the first transition state in the aqueous cleavage of the Si-Si bond of SiF-Si across the dimer of a nine-atom cage cut from Si(100) and capped with H (a cluster model of silicon) by F⁻ (3 further explicit waters, etchant at 1 mol/L, associative path; at this point: Si-F forms) was studied in ωB97M-V/SMD//B3LYP-D4, where its Si-Si WBO (bond to leaving group) equals 0.93, its q_IAO(central Si) equals 0.72 e, its intrinsic atomic orbital (IAO) charge of the departing silicon equals 0.01 e and its forming-bond Si–F Wiberg index equals 0.20. zinc blende GaN doped with 8.33% Sc on the cation sites (cell and ions relaxed to zero stress, single Ga44Sc4N48 SQS cell) was studied in r²SCAN, where its unit-cell edge length a equals 4.530 Å. Within r2SCAN+rVV10, epitaxial Ir strained to the in-plane lattice of Ru(0001) (2-ML overlayer) is found to have an electronic work function (EWF) of 5.58 eV, a shortest interfacial bond length to substrate Ru of 2.66 Å, a net Bader charge per atom of the first layer of -0.04 e, an absolute Hirshfeld spin moment per atom of the top layer of 0.00 μ_B and a first moment of the top layer's d-projected DOS relative to E_F of -2.29 eV. O-vacancy defect near the interface of an amorphous SiO2 film on amorphous InGaZnO4 (model #2) (distance to interface 1 = 1.7 Å, in a-SiO2, Si coordination number 2, E_F − E_VBM(a-InGaZnO4) = 0, μ from the O2 molecule) was studied in HISS (remark: one site in one model; includes a wider rearrangement of the stack; not converged with the cell's size; not checked against measurements), where its ΔE_f, charge state +2 equals 0.49 eV. The reaction Si-C + NH3 → Si-NH2 + H-C of one molecule with one Si-C bond in organosilicate glass (SiCOH) with 25% of the bridging O atoms replaced by CH2 (Si32C16O48H32 supercell) (for one representative 1.87 Å Si–C bond, attacked Si coordinated by 2 O and 2 C, leaving C by 2 H and 2 Si, at 108°, 108° and 120° to the breaking bond) was studied in rev-vdW-DF2 on r2SCAN+rVV10 geometries (remark: the same calculation in r2SCAN+rVV10 missed its lab check on reaction energies; the glass is a bond-switching model), where its Δ_rE relative to the infinitely separated molecule and glass, negative if exoergic equals 0.30 eV. The reaction Ru(EtCp)2 → Ru(EtCp)* + EtCp* (Ru(EtCp)2 = bis(ethylcyclopentadienyl)ruthenium) at a full inhibitor layer of butylphosphonic acid (bound by BuPO3H2 → PC4H10O3* + ½ H2; 5.9 per nm²) on bare Mo(110) (1.54 nm² cell) was studied in r2SCAN+rVV10 (remark: not checked against measurements; a structure isn't fully relaxed; a surface atom is drawn up, over an unknown barrier; from a constrained structure, not a true saddle; its electronic state is in doubt), where its TS energy relative to separated reactants equals 8.99 eV, its barrier height measured from the adsorbed state equals 9.54 eV and its change in transition-state energy due to the inhibitor (inhibited − uninhibited, most favorable site on each) equals 11.47 eV. the reaction cyclo[CCHCHCHCH]* → cyclo[CCCHCHCH]* + H* on Ni/Si-terminated NiSi(111) precovered with 13.0 Si per nm² (1.16 nm² surface supercell) was studied in harmonic transition-state theory on optB88-vdW//rev-vdW-DF2 (remark: the same calculation in rev-vdW-DF2 missed its lab check on clean surfaces' barriers), where its lg(k_fwd/s⁻¹) at 200 °C equals 2.2, its lg(k_fwd/s⁻¹) at 300 °C equals 4.1, its lg(k_fwd/s⁻¹) at 400 °C equals 5.5 and its log10 of the backward rate constant in site⁻¹ s⁻¹ at 300 °C and unit coverages equals -1.1. Within optB88-vdW//rev-vdW-DF2, a layer of adsorbed OH on Si-terminated TiSi(210) (lattice parameters b < c < a) (0.97 nm² surface supercell) (remark: not checked against measurements) is found to have an E_f per adsorbate at 1.0 nm⁻² (average, referenced to H2O(g) and H2(g)) of -1.07 eV, an E_f per adsorbate at 4.1 nm⁻² (average, referenced to H2O(g) and H2(g)) of -1.04 eV and an E_f per adsorbate at 6.2 nm⁻² (average, referenced to H2O(g) and H2(g)) of -1.03 eV. F on O's site next to Ge on Si's site in α-quartz SiO2 in P3221 (charge 0, C1 symmetry, local vibrational mode: the only one, mainly a stretch of Si-F, in a phonon gap) was studied in PBEsol at r2SCAN's lattice (remark: its lab check passed, but had no case like this), where its wave number within the harmonic approximation equals 930 cm-1. Within r2SCAN-D4//ωB97X-D3(BJ), dissociative electron ionisation of isolated MoO2Cl2(AsH3) (products: MoO2Cl2, AsH3⁺, 2 e⁻) (remark: not checked against measurements) is found to have a thermodynamic threshold (T = 0 K) of 9.74 eV. SiH(NMe2)3 adsorbed on bare Ir(111) (coverage 0.98 per nm², reacted: split into SiC6H18N3 (on Ir) and H (on Ir), 1 Si-H bond opened) was studied in rev-vdW-DF2 (remark: the same calculation in r2SCAN+rVV10 missed its lab check; other products may be lower), where its adsorption energy of the reacted state relative to the gas-phase molecule (negative if exothermic) equals -3.12 eV. Within r²SCAN, amorphous In-Ga-Zn oxide (In:Ga:Zn = 5:1:3) (remark: a learned potential made the glass) is found to have an average coordination number of O of 3.72.